We ran r²SCAN on a 2D slab of HfMoS6Sn and found that its frequency of the highest optical mode at Γ in the computed cell is 337.9 cm-1.
We ran rev-vdW-DF2 on zinc-blende GaSb (space group F-43m) and found that its frequency of the highest optical mode at Γ in the computed cell is 188.7 cm-1.
When GaIn3Te4 (space group I422, no. 97) is calculated with PET-MAD-S 1.6 (machine-learned potential), the frequency of the highest optical mode at Γ in the computed cell is 184.3 cm-1.
When Ba3O12PbTi4 (space group I4mm, no. 107) is calculated with MACE-MPA-0 (machine-learned potential), the frequency of the highest optical mode at Γ in the computed cell is 768.0 cm-1 and the ΔH_mix relative to PbTiO3 (P4mm) and BaTiO3 (P4mm) is 0.430 meV atom⁻¹.
We ran MACE-MPA-0 (machine-learned potential) on Ag2Cr3SeS5Te (space group P3) and found that its frequency of the highest optical mode at Γ in the computed cell is 392.1 cm-1.
We ran PBE on K2LiP (space group Cmcm) and found that its frequency of the highest optical mode at Γ in the computed cell is 513.3 cm-1, its VRH shear modulus G is 9.18 GPa and its Young's modulus (Voigt–Reuss–Hill average) is 23.53 GPa.
When B3 beryllium telluride is calculated with PBEsol, the frequency of the highest optical mode at Γ in the computed cell is 509.6 cm-1.
We ran SevenNet-0 (machine-learned potential) on Hf2N5Nb2Ta (space group Imm2, no. 44) and found that its frequency of the highest optical mode at Γ in the computed cell is 489.8 cm-1.
We ran PET-OMAD-S (machine-learned potential) on GaSSeTl (space group Fmmm, no. 69) and found that its frequency of the highest optical mode at Γ in the computed cell is 350.1 cm-1.
We ran r²SCAN on Ac2BrClO2 (space group P4mm, no. 99) and found that its frequency of the highest optical mode at Γ in the computed cell is 492.3 cm-1 and its ΔH_mix relative to AcOCl (P4/nmm) and AcOBr (P4/nmm) is 4.99 meV atom⁻¹.
When Ga2In2P3Sb (space group R3m, no. 160) is calculated with SevenNet-l3i5 (machine-learned potential), the frequency of the highest optical mode at Γ in the computed cell is 354.3 cm-1.
When zincblende aluminium phosphide is calculated with r²SCAN, the frequency of the highest optical mode at Γ in the computed cell is 438.4 cm-1.
We ran PBE on CdMgSSe (space group R3m, no. 160) and found that its frequency of the highest optical mode at Γ in the computed cell is 326.9 cm-1.
When HfNb2O8Zr (space group I-42m, no. 121) is calculated with MACE-MPA-0 (machine-learned potential), the frequency of the highest optical mode at Γ in the computed cell is 675.0 cm-1 and the ΔH_mix relative to HfNbO4 (P-4m2) and ZrNbO4 (P-4m2) is 0.984 meV atom⁻¹.
When B2 caesium bromide is calculated with r²SCAN, the frequency of the highest optical mode at Γ in the computed cell is 81.27 cm-1.
When Cs2KTeH (space group P4/mmm) is calculated with PBEsol, the frequency of the highest optical mode at Γ in the computed cell is 808.7 cm-1.
When GeNP7Si5 (space group Pm, no. 6) is calculated with PET-OMat-S (machine-learned potential), the frequency of the highest optical mode at Γ in the computed cell is 829.5 cm-1.
We ran PBE on F2KLi (space group I-42d, no. 122) and found that its frequency of the highest optical mode at Γ in the computed cell is 461.3 cm-1.
When Mg3O4Pb (space group I4mm, no. 107) is calculated with PBE+D3(BJ), the frequency of the highest optical mode at Γ in the computed cell is 601.0 cm-1.
We ran RPBE on CsF4H2K (space group I422, no. 97) and found that its frequency of the highest optical mode at Γ in the computed cell is 1622 cm-1.
When 3C-gallium(III) phosphide is calculated with PBE, the frequency of the highest optical mode at Γ in the computed cell is 348.4 cm-1.
We ran PBEsol on cubic BaTiO3 (space group Pm-3m) and found that its frequency of the highest optical mode at Γ in the computed cell is 738.5 cm-1.
When AlGa3P4 (space group P-43m, no. 215) is calculated with PBE, the frequency of the highest optical mode at Γ in the computed cell is 416.3 cm-1 and the ΔH_mix relative to AlP (F-43m) and GaP (F-43m) is 1.635 meV atom⁻¹.
We ran PET-OMat-S (machine-learned potential) on Al6S7 (space group P21/m, no. 11) and found that its frequency of the highest optical mode at Γ in the computed cell is 462.1 cm-1.
We ran PET-OMAD-S (machine-learned potential) on C2PbSi2Sn (space group Cm, no. 8) and found that its frequency of the highest optical mode at Γ in the computed cell is 812.7 cm-1.
When Hg3MgO3S (space group P3m1, no. 156) is calculated with PBEsol, the frequency of the highest optical mode at Γ in the computed cell is 529.3 cm-1.
We ran r²SCAN on IO3Rb (space group R3m, no. 160) and found that its frequency of the highest optical mode at Γ in the computed cell is 794.3 cm-1.
We ran SCAN on gray arsenic and found that its frequency of the highest optical mode at Γ in the computed cell is 269.1 cm-1.
When BiLuO8V2 (space group I-4, no. 82) is calculated with PBEsol, the frequency of the highest optical mode at Γ in the computed cell is 815.7 cm-1, the ΔH_mix relative to BiVO4 (I41/a) and LuVO4 (I41/a) is 7.135 meV atom⁻¹ and the direction-averaged hole mass mh (harmonic mean) is 1.424 mₑ.
We ran CHGNet 0.3.0 (machine-learned potential) on AlMg (space group Pmma, no. 51) and found that its frequency of the highest optical mode at Γ in the computed cell is 196.4 cm-1 and its mixing enthalpy (reference states: Mg and Al, both in space group P63/mmc) is -27.73 meV atom⁻¹.
When CuPt-ordered Ga2PAs (space group R3m) is calculated with PET-OMat-S (machine-learned potential), the frequency of the highest optical mode at Γ in the computed cell is 357.3 cm-1.
We ran r²SCAN on Hg2SSe (space group P-4m2, no. 115) and found that its frequency of the highest optical mode at Γ in the computed cell is 250.3 cm-1 and its ΔH_mix relative to HgS (F-43m) and HgSe (F-43m) is 4.843 meV atom⁻¹.